Computed values

Crystal, Space group, Case, Theory, Remark, Result
alpha-quartz silica, "P3221, No. 154", "Mg_Si–Li_i complex, net spin 1 μB at charge 0 and 0 μB at charge -1", DD-r2SCAN, -, mass-weighted displacement ΔQ between the charge states (0/-1) 2.14 amu^½ Å; largest displacement of an atom between the charge states (0/-1) 0.19 Å
β-gallium oxide, "C2/m, No. 12", "N_O–V_Ga complex, on the Ga site with 4 O neighbours at a mean 1.84 Å and the O site with 3 Ga neighbours at a mean 1.87 Å, net spin 0 μB at charge -2 and 1 μB at charge -3", hybrid DFT (HSE06), one charge is never the lowest (negative U); the pair isn't bound at some charges, mass-weighted displacement ΔQ between the charge states (-2/-3) 5.24 amu^½ Å; largest displacement of an atom between the charge states (-2/-3) 0.65 Å
4H-SiC, P63mc, "P on C's site next to Ti on Si's site, on the quasi-cubic site of C and the quasi-cubic site of Si, net spin 0 μB at charge +1 and 1 μB at charge 0", HISS, -, mass-weighted displacement ΔQ between the charge states (+1/0) 0.89 amu^½ Å; largest displacement of an atom between the charge states (+1/0) 0.09 Å
aluminum nitride, -, "W_Al center, net spin 1 μB at charge +2 and 2 μB at charge +1", DFT (r2SCAN), -, mass-weighted displacement ΔQ between the charge states (+2/+1) 1.41 amu^½ Å; largest displacement of an atom between the charge states (+2/+1) 0.09 Å